crystal, symmetry, system, method, remark, result
HgHfF6, R-3, -, DFT-PBEsol, without LO-TO splitting, highest Γ-point phonon frequency 627 cm^-1
Pt₂IrCu₃, P4/mmm, -, DFT-r2SCAN, -, mass per unit volume 16.06 g/cm3; average distance from each atom to its closest neighbor 2.631 Å; unit cell dimension a 2.716 Å; lattice parameter c 10.83 Å; average of the 12 shortest interatomic distances from the Ir site 2.652 Å
Ni₄Zn₃Al, I4/mmm, 2.5 GPa, DFT-HSE06, without LO-TO splitting, highest Γ-point phonon frequency 333 cm^-1
Pb₃Hg₂SeTe₄, R3̄m, -, DFT-PBEsol, -, Hill-averaged shear modulus G_H 11.36 GPa; Young's modulus (Voigt–Reuss–Hill average) 31.72 GPa; elastic stiffness c11 68.45 GPa; elastic stiffness c12 43.37 GPa; elastic stiffness c13 42.18 GPa; elastic stiffness c33 63.94 GPa
Nb₄Si₃GeTe₄, I4̄2m, -, r²SCAN+D3(BJ), -, formation energy per atom -0.53 eV per atom
Mn₇S₃Te₄, Imm2, -, HISS, not the ground state, theoretical energy gap 1.47 eV
Ga₃AlInBi₃Sb₂, P1, -, DFT-PBEsol, -, average volume per atom 31.6 Å^3/atom
Ba2Sr2AsSbI2, P2/m, -, DD-RSH-CAM, -, theoretical E_g^dir 1.984 eV